{"formula": "Ga2PAs", "sg": "#156", "case": "+1.6% uniaxial strain along [0001], other dimensions held", "xc": "DFT (LDA)", "hole mass (harmonic mean over directions) [m_e]": 0.159, "energy relative to the unstrained cell [meV/atom]": 2.832, "uniaxial stress, positive in tension [GPa]": 2.820}
{"formula": "MgO", "sg": "P63mc", "xc": "DFT (r2SCAN)", "hole mass (harmonic mean over directions) [m_e]": 1.143}